First-principles data

formula & space group & functional & remark & formation enthalpy [eV atom⁻¹] \\
\hline
CuCrSe2 & R3m & vdW-DF2 & doubtful: it includes the strain energy of another functional's geometry & -0.25 \\